Within rev-vdW-DF2, LiSnF3 in P63mc is found to have a density of 4.36 g/cm³ and an energy above competing phases of 16 meV/atom.
Experiment gives Se (R-3) a density of 4.71 g/cm³ (rhombohedral Se6). Se in R-3 was studied in r²SCAN+D3, where its density equals 4.79 g/cm³ and its energy above competing phases equals 25 meV/atom.
HfZrNb2Te2 in P4mm was studied in GGA-PBE, where its density equals 8.08 g/cm³, its energy above competing phases equals 51 meV/atom, its cohesive energy equals 5.72 eV/atom and its states at Fermi level equals 0.81 per eV per atom.
rhombohedral Sr2Bi2Sn3I10 in No. 160 was studied in r²SCAN+rVV10, where its density equals 5.21 g/cm³, its energy above competing phases equals 27 meV/atom and its cohesive energy equals 2.93 eV/atom.
Experimentally, BaBrF (P4/nmm) has a density of 4.96 g/cm³ (tetragonal). Within r²SCAN, PbFCl-type BaBrF is found to have a density of 5.13 g/cm³ and an energy above competing phases of -66 meV/atom.
Within GGA-PBE, monoclinic Rh7Ga3 in No. 12 is found to have a density of 10.89 g/cm³, an energy above competing phases of 33 meV/atom, a cohesive energy of 5.17 eV/atom and a states at Fermi level of 0.75 per eV per atom.
orthorhombic PuNb2O6 in No. 26 was studied in r²SCAN, where its density equals 7.15 g/cm³, its energy above competing phases equals 42 meV/atom, its cohesive energy equals 6.75 eV/atom and its states at Fermi level equals 0.41 per eV per atom.
rhombohedral BaAlBO4 in No. 146 was studied in GGA-PBEsol, where its density equals 4.25 g/cm³.